First-principles data

compound  symmetry  functional  volume per atom [Å^3/atom]
TaW3Ni2  Fmm2  EAM (force field)  14.5